When La2FeIn8 (P4/mmm) is calculated with r2SCAN, the calculated energy band gap is 0.00 eV.
When SrRh3Ge2 (P6/mmm, hexagonal) is calculated with r2SCAN, the cell volume per atom is 17.6 Å³/atom.
We ran r2SCAN on Ba3Sr4Au2 (C2/m, monoclinic) and found that its g(E_F) is 0.74 per eV per atom.
We ran r2SCAN on Ca3La4 (I4/mmm, tetragonal) and found that its cell volume per atom is 40.5 Å³/atom.
When SrAu4Ga (Cmcm, orthorhombic) is calculated with r2SCAN, the real part of the dielectric function at 633 nm is -17 and the optical dielectric constant (imaginary part, 633 nm) is 16.
When CaLaAsTe (R3m, rhombohedral) is calculated with r²SCAN+rVV10, the La 5d orbital occupancy per atom is 1.9, the La 4f orbital occupancy per atom is 0.2, the occupied La 4f band center relative to the valence band maximum is -0.94 eV, the As 4s orbital occupancy per atom is 1.6, the occupied As 4s band center relative to the valence band maximum is -9.13 eV and the As 4p orbital occupancy per atom is 4.3.
When La2CuIn (Fm-3m, cubic) is calculated with r2SCAN, the unscreened intraband plasma energy is 2.70 eV, the lowest plasmon excitation energy is 10.70 eV, the Q_LSP (−ε′/ε″) at 633 nm is 0.00, the total solar absorptance of an opaque surface is 42 %, the visible transmittance T_vis at a film thickness of 10 nm is 24 % and the average imaginary part of the interband relative permittivity (800–2500 nm) is 41.
When Y4Ti2Nb2O15 (Imm2, orthorhombic) is calculated with HSE06, the calculated smallest direct band-gap energy E_g,dir is 4.30 eV and the calculated E_gap with SO coupling is 4.22 eV.
When Ag2ScInS4 (I-4, tetragonal) is calculated with r2SCAN, the mean Ag Bader volume is 22.7 Å3, the mean Sc Bader volume is 11.9 Å3, the mean In Bader volume is 18.8 Å3 and the mean S Bader volume is 29.8 Å3.
When K2AuTaSe4 (Fddd, orthorhombic) is calculated with r²SCAN+rVV10, the nearest-neighbour bond length d(Ta–Se) is 2.42 Å, the nearest-neighbour bond length d(Au–Se) is 2.62 Å and the nearest-neighbour bond length d(K–Se) is 3.40 Å.
When LaZn3P3 (Pnma, orthorhombic) is calculated with r2SCAN, the hole effective mass along c is 0.47 mₑ, the m_h* (∥ b) is 0.64 mₑ and the m_h* along a is 0.98 mₑ.
We ran r2SCAN on Cu(PF6)F (Imma) and found that its formation energy from the elements is -2.46 eV atom⁻¹.
When Ca12Ag6Ga (Im-3, cubic) is calculated with r2SCAN, the formation energy from the elements is -0.21 eV atom⁻¹.
When V2CrAl (P4/mmm) is calculated with r2SCAN, the total magnetic moment per atom is 0.00 μ_B/atom.
When NbW5Mo6 (Immm, orthorhombic) is calculated with r2SCAN, the imaginary part of the interband dielectric function at 0.5 eV is 37, the imaginary part of the interband dielectric function at 0.75 eV is 31, the imaginary part of the interband dielectric function at 1 eV is 32, the imaginary part of the interband dielectric function at 1.25 eV is 30, the imaginary part of the interband dielectric function at 1.5 eV is 31 and the imaginary part of the interband dielectric function at 2 eV is 22.
When La3CrIn3Ge2 (P-62m, hexagonal) is calculated with r2SCAN, the largest sphere-integrated spin magnetic moment is 3.64 μ_B.
When Tl3NpPu2Te6 (C2/m, monoclinic) is calculated with r²SCAN+rVV10, the total magnetic moment per atom is 0.00 μ_B/atom.
When Nb4SnC2Te (P-6m2) is calculated with r2SCAN, the imaginary part of the interband dielectric function at 3 eV is 12 and the imaginary part of the interband dielectric function at 5 eV is 11.
When La2Au4Ga3Al (P-4m2, tetragonal) is calculated with r2SCAN, the formation energy from the elements is -0.78 eV atom⁻¹.
We ran r²SCAN+U on Pb5Cu(SeO3)4Cl4 (C2/c, monoclinic) and found that its largest sphere-integrated spin magnetic moment is 0.73 μ_B and its altermagnetic stabilisation energy, min E_other − min E_AM is -8.9 meV per magnetic atom.
When Gd5Fe2B6 (R-3m, rhombohedral) is calculated with r2SCAN, the mean net atomic charge of Gd from Bader analysis is 0.86 e, the mean net atomic charge of Fe from Bader analysis is -0.39 e and the mean net atomic charge of B from Bader analysis is -0.59 e.
When CaAg2In5 (Immm, orthorhombic) is calculated with r2SCAN, the unscreened plasma frequency is 5.20 eV, the Fermi velocity v_F (rms) is 8.99 ×10⁵ m/s, the λ × ρ_0 is 17.1 ×10⁻¹⁶ Ω m², the minimum unscreened plasma frequency is 4.60 eV, the maximum plasma frequency is 5.93 eV and the ρ_0λ along the best axis is 13.3 ×10⁻¹⁶ Ω m².
When C9H8O4S (P-1) is calculated with r²SCAN+rVV10, the stiffness coefficient c24 is 3.2 GPa, the stiffness coefficient c25 is 1.0 GPa, the stiffness coefficient c26 is 4.9 GPa, the stiffness coefficient c34 is 6.7 GPa, the stiffness coefficient c35 is 1.1 GPa and the stiffness coefficient c36 is 1.2 GPa.
When Sr2CaPd7B2 (R-3m, rhombohedral) is calculated with r2SCAN, the imaginary part of the interband dielectric function at 3 eV is 9.2 and the imaginary part of the interband dielectric function at 5 eV is 5.5.
We ran r²SCAN+rVV10 shifted to the HSE06 gap on AgBi2CuSe4 (Pmn21, orthorhombic) and found that its calculated energy difference ΔE (absorption onset minus band gap) is 0.27 eV, its absorption threshold for vertical transitions at α = 10 μm⁻¹ is 1.57 eV, its coefficient of direct absorption for 589 nm light is 27 per μm and its ideal solar conversion efficiency of a 0.5 micron thick PV cell without phonon-assisted absorption is 23.8 %.
We ran r²SCAN+U on brownmillerite Sr2Fe2O5 (Pbcm, orthorhombic) and found that its formation energy from the elements is -2.42 eV atom⁻¹. Experimentally, Sr2Fe2O5 (Ima2) has a formation enthalpy of -509.6 kcal/mol (298 K).
When SrMn2(P2O7)2 (P-1, triclinic) is calculated with r²SCAN+U, the mean net atomic charge of Sr from Bader analysis is 1.72 e, the mean net atomic charge of Mn from Bader analysis is 1.98 e, the mean net atomic charge of P from Bader analysis is 3.89 e and the mean net atomic charge of O from Bader analysis is -1.52 e.
We ran r2SCAN on MgRh6Zn5 (Immm, orthorhombic) and found that its formation energy from the elements is -0.45 eV atom⁻¹.
When CaAgSi (Imm2, orthorhombic) is calculated with r2SCAN, the unscreened intraband plasma energy is 3.28 eV, the smallest eigenvalue of the unscreened plasma frequency tensor is 3.08 eV, the lowest plasmon excitation energy is 12.26 eV, the total solar absorptance of an opaque surface is 56 %, the visible transmittance T_vis at a film thickness of 10 nm is 24 % and the energy width ΔE of the hyperbolic window is 0.00 eV.
When MgIrGe (P4/nmm, tetragonal) is calculated with r2SCAN, the g(E_F) is 0.41 per eV per atom.
We ran r2SCAN on NbFeIrGa (F-43m, cubic) and found that its R at λ = 450 nm is 51 %, its R at λ = 550 nm is 50 %, its R at λ = 633 nm is 52 % and its R at λ = 650 nm is 52 %.
When VS (P63/mmc, hexagonal) is calculated with r2SCAN, the n-type DOS effective mass is 5.6 mₑ, the 300 K effective density of conduction-band states N_C is 3.3e+20 per cm³, the separation between the lowest conduction band and the next one of the same spin is 0.00 eV, the m_h* is 3.6 mₑ, the density-of-states mass m_d* for holes is 8.6 mₑ and the effective density of states in the valence band at 300 K is 6.3e+20 per cm³.